Computed values

Calculations on Au4InSb (space group P2/c) with SCAN+rVV10 yield an average DOS within approximately ±0.4 eV of the Fermi level of 0.333 states/eV per atom.
With r2SCAN+SOC, we obtain for a neutral Re vacancy in LiNbO3-type LiReO3 (40-atom cell) an average DOS within approximately ±0.4 eV of the Fermi level of 0.309 states/eV per atom.
Calculations on Ir substituting for Pt in TiWCoPt (space group Pmmm) (1 in 8) with r2SCAN+rVV10+SOC yield an average DOS within approximately ±0.4 eV of the Fermi level of 0.821 states/eV per atom.
Calculations on a neutral Mn self-interstitial in Sc2TiMnSi2 (space group P-4m2) (24-atom cell) with DFT-r2SCAN (remark: doubtful) yield an average DOS within approximately ±0.4 eV of the Fermi level of 0.642 states/eV per atom, a spin polarization around the Fermi energy of -15.04 %, a total spin moment per cell of 7.688 Bohr magnetons and a largest atomic spin magnetic moment of 3.119 Bohr magnetons.
With HSE06+D3(BJ), we obtain for a neutral S vacancy (site 2 of 5) in TiSn3S5Se3 (space group P1) (24-atom cell) an average DOS within approximately ±0.4 eV of the Fermi level of 0.103 states/eV per atom.
Calculations on Zn substituting for Fe (site 3 of 4) in Fe7Co5Pd2 (space group P4/mmm) (7.14% Zn) with DFT-PBEsol yield an average DOS within approximately ±0.4 eV of the Fermi level of 0.795 states/eV per atom, a spin polarization around the Fermi energy of -59.45 %, a total spin moment per cell of 53.88 Bohr magnetons and a largest atomic spin magnetic moment of 2.888 Bohr magnetons.
Calculations on La3Pt4Cd4 (space group Immm) with BEEF-vdW yield an average DOS within approximately ±0.4 eV of the Fermi level of 0.565 states/eV per atom.
With DFT-PBEsol, we obtain for a neutral Al-on-Hf antisite (next to 4 Al and 8 Hf) in ordered Hf3In0.5Al0.5 (space group P4/mmm) (32-atom cell) an average DOS within approximately ±0.4 eV of the Fermi level of 0.825 states/eV per atom.
With AM05, we obtain for YSc6Se7S (space group P-4m2) (middle pair) an average DOS within approximately ±0.4 eV of the Fermi level of 0.508 states/eV per atom.
Calculations on a neutral Au-on-In antisite (site 4 of 4) in Au7AgIn6Sn2 (space group Pmm2) (32-atom cell) with DFT-PBEsol yield an average DOS within approximately ±0.4 eV of the Fermi level of 0.332 states/eV per atom.
Calculations on a neutral S vacancy (next to 1 Nb and 2 Sn) in NbMoSn2S8 (space group Pmm2) (24-atom cell) with MS0 yield an average DOS within approximately ±0.4 eV of the Fermi level of 0.231 states/eV per atom.
With BEEF-vdW, we obtain for La6AsP2Te3 (space group P-1) an average DOS within approximately ±0.4 eV of the Fermi level of 0.497 states/eV per atom.
With DFT-r2SCAN, we obtain for Ag substituting for Nb in NbIr (space group P4/mmm) (1 in 16) an average DOS within approximately ±0.4 eV of the Fermi level of 0.776 states/eV per atom.
Calculations on MgCr5S8 (space group I-4m2) with DFT (LDA) yield an average DOS within approximately ±0.4 eV of the Fermi level of 0.326 states/eV per atom, a spin polarization around the Fermi energy of 93.23 % and a largest atomic spin magnetic moment of 3.821 Bohr magnetons.
Calculations on a neutral P vacancy (site 2 of 2) in Sc8P3S4 (space group C2/m) (30-atom cell) with DFT (LDA) yield an average DOS within approximately ±0.4 eV of the Fermi level of 0.485 states/eV per atom.
Calculations on Tl2CuNiF6 (space group P4/mmm) with DFT-HSE06 (remark: not the ground state) yield an average DOS within approximately ±0.4 eV of the Fermi level of 0.000 states/eV per atom and a largest atomic spin magnetic moment of 1.819 Bohr magnetons.
Calculations on ZrCo3Ni3Ge6 (space group P31m) with TASK yield an average DOS within approximately ±0.4 eV of the Fermi level of 0.585 states/eV per atom.
With DFT (LDA), we obtain for MnIr2Co (space group P4/mmm) (remark: doubtful) an average DOS within approximately ±0.4 eV of the Fermi level of 1.228 states/eV per atom, a spin polarization around the Fermi energy of 43.24 % and a largest atomic spin magnetic moment of 2.649 Bohr magnetons.
Calculations on Se substituting for S (site 4 of 5) in ZrMo3S5Te3 (space group P3m1) (1 in 20) with r2SCAN-L yield an average DOS within approximately ±0.4 eV of the Fermi level of 0.227 states/eV per atom, a spin polarization around the Fermi energy of 23.80 %, a total spin moment per cell of 3.189 Bohr magnetons and a largest atomic spin magnetic moment of 0.397 Bohr magnetons.
With DFT-PBEsol, we obtain for a neutral Pt-on-Mg antisite in MgPt2In (space group I4/mmm) (32-atom cell) an average DOS within approximately ±0.4 eV of the Fermi level of 0.267 states/eV per atom.
With DFT-HSE06, we obtain for substitutional Cd on the Cu site in BaCuBi (space group P-6m2) (1 in 8) an average DOS within approximately ±0.4 eV of the Fermi level of 0.300 states/eV per atom.
With r2SCAN+SOC, we obtain for a neutral H interstitial defect in Mo2CSi (space group P-6m2) (36-atom cell) an average DOS within approximately ±0.4 eV of the Fermi level of 0.410 states/eV per atom.
Calculations on a neutral Hf-on-Al antisite in Hf4AlGe7 (space group C2) (48-atom cell) with MS-PBEl yield an average DOS within approximately ±0.4 eV of the Fermi level of 0.288 states/eV per atom.
Calculations on a neutral Al vacancy (site 3 of 3) in RuCo2Ni3Al6 (space group I4mm) (24-atom cell) with HSE12s yield an average DOS within approximately ±0.4 eV of the Fermi level of 0.248 states/eV per atom, a spin polarization around the Fermi energy of -0.82 %, a total spin moment per cell of 6.777 Bohr magnetons and a largest atomic spin magnetic moment of 1.720 Bohr magnetons.
With DFT-PBEsol, we obtain for substitutional Mo on the Nb site in Ta2NbN3 (space group P-6) (1 in 6) an average DOS within approximately ±0.4 eV of the Fermi level of 0.193 states/eV per atom.
Calculations on Sc substituting for Hf in HfAuCu4 (space group F-43m) (1 in 4) with DFT-PBEsol yield an average DOS within approximately ±0.4 eV of the Fermi level of 0.450 states/eV per atom.
With DFT-r2SCAN, we obtain for substitutional Hf on the Ta site (3-fold site) in Ta3AlC2 MAX phase (1 in 24) an average DOS within approximately ±0.4 eV of the Fermi level of 0.223 states/eV per atom.
Calculations on YbPd5 (space group P6/mmm) with DFT-PBEsol (remark: doubtful: two programs disagree under PBEsol) yield an average DOS within approximately ±0.4 eV of the Fermi level of 0.804 states/eV per atom.
With DFT-HSE06, we obtain for substitutional Na on the Ca site (next to 8 Ge and 4 Pt) in Ca2PtGe3 (space group P6/mmm) (1 in 8) an average DOS within approximately ±0.4 eV of the Fermi level of 0.222 states/eV per atom.
With DFT-HSE06, we obtain for substitutional As on the C site (4-fold site) in GeSi3C3Sn (space group Amm2) (1 in 12) an average DOS within approximately ±0.4 eV of the Fermi level of 0.077 states/eV per atom.
With DFT-r2SCAN, we obtain for YFe2GeP (space group I4mm) an average DOS within approximately ±0.4 eV of the Fermi level of 0.594 states/eV per atom.
Calculations on a neutral O interstitial defect in HfRh2Cu (space group P4/mmm) (32-atom cell) with DFT (LDA) yield an average DOS within approximately ±0.4 eV of the Fermi level of 0.763 states/eV per atom.